1. platinum dibismuthide (PtBi2) in No. 164: PBEsol (remark: doubtful: it includes the strain energy of another functional's geometry) energy relative to the P31m structure 25.28 meV/atom